DFT results

Task: estimate the transition-state theory on HSE06-D3(BJ)//r²SCAN+rVV10 result for the reaction O-[C3H9Si]* + MoCl5 → O-MoCl4* + [C3H9Si]Cl at a full inhibitor layer of (dimethylamino)trimethylsilane (bound by SiMe3(NMe2) + H* → SiC3H9* + C2H7N; 2.8 per nm²) on amorphous SiO2 with 4.1 OH per 100 Å² of surface (1.45 nm² supercell, gas pressure 10 Pa) (remark: not checked against measurements; one patch of a glass that a learned potential made; the slab has a lower form; with estimated vibrations).
Answer: log₁₀ of the net reaction rate per surface site (s⁻¹) at 250 °C, side reactions ignored -11.1, log₁₀ of the net reaction rate per surface site (s⁻¹) at 400 °C, side reactions ignored -8.7 and log₁₀ of the net reaction rate per surface site (s⁻¹) at 550 °C, side reactions ignored -7.2

Task: estimate the transition-state theory on r²SCAN+rVV10 result for the reaction Si-H* + HfCl4 → Si-HfCl3* + HCl on β-Si3N4(0001) with 6.0 Si-H and 6.0 NH per nm² (1.50 nm² cell, gas at 10 Pa) (remark: this method missed its lab check on sticking probabilities; with estimated vibrations).
Answer: log₁₀ of the net reaction rate per surface site (s⁻¹) at 150 °C, side reactions ignored -21.9, log₁₀ of the net reaction rate per surface site (s⁻¹) at 250 °C, side reactions ignored -17.9, log₁₀ of the net reaction rate per surface site (s⁻¹) at 350 °C, side reactions ignored -15.2 and log₁₀ of the net reaction rate per surface site (s⁻¹) at 450 °C, side reactions ignored -13.2